orthorhombic Al$_{6}$P$_{5}$As in C222 (under 2 GPa) was studied in r2SCAN meta-GGA, where its lattice parameter a equals 5.466 angstrom, its lattice parameter b equals 16.39 angstrom, its length of lattice vector c equals 5.466 angstrom, its density ρ equals 2.655 g/cm³, its nearest-neighbor distance averaged over all atoms equals 2.360 angstrom and its minimum distance from P to its nearest neighbors equals 2.354 angstrom.
Within HSE06 hybrid DFT, monoclinic InGaBAlP$_{4}$ in Pm (uniaxial strain ∥ [001]: -1.2%) is found to have a lattice parameter a of 6.551 angstrom, a lattice parameter b of 3.774 angstrom, a length of lattice vector c of 6.564 angstrom, a density ρ of 3.759 g/cm³, a nearest-neighbor distance averaged over all atoms of 2.197 angstrom and a minimum distance from P to its nearest neighbors of 1.997 angstrom.
monoclinic C$_{2}$F$_{4}$ in P2$_{1}$/c was studied in HSE06+D3, where its lattice parameter a equals 4.484 angstrom, its length of lattice vector c equals 6.319 angstrom, its density ρ equals 2.154 g/cm³, its nearest-neighbor distance averaged over all atoms equals 1.318 angstrom, its cell angle beta (conventional cell) equals 118.5 degrees and its minimum distance from F to its nearest neighbors equals 1.318 angstrom.
Within r2SCAN meta-GGA, orthorhombic MgSb$_{2}$ in Pna2$_{1}$ is found to have a lattice parameter a of 11.19 angstrom, a lattice parameter b of 6.193 angstrom, a length of lattice vector c of 6.248 angstrom, a density ρ of 4.107 g/cm³, a nearest-neighbor distance averaged over all atoms of 2.805 angstrom and a mean separation ⟨d⟩ between antimony and its 4 closest neighbors of 2.833 angstrom.